Computed values

According to r2SCAN, neutral Ag on the Cu site (Ag_Cu) (site 6 of 6) in AuAg3Cu8Sn4 (space group Cm) (32-atom supercell, referenced to the pure elements) has a defect formation energy of 0.19 eV.